We ran LAK with a full core hole on r²SCAN geometries on an O atom (neighbours Zn at 1.93 Å (which has 3 O), Zn at 2.02 Å (4 O), In at 2.10 Å (5 O), In at 2.25 Å (6 O); 2.25 Å from the defect) at an O vacancy (charge +2; the missing O was bonded to 1 In and 3 Zn; nearest metals Zn at 1.9 Å, Zn at 2.1 Å, In at 2.6 Å, Zn at 2.9 Å and Ga at 3.3 Å) in amorphous InGaZnO4 (cooled at 270 K/ps) (remark: such values missed their lab check; a learned potential made the glass; includes a lasting rearrangement of the glass) and found that its defect-induced shift of the same atom's O K-edge onset is 0.30 eV and its shift of the intensity-weighted mean energy of the O K-edge absorption vs. the same atom with the defect absent is 0.33 eV.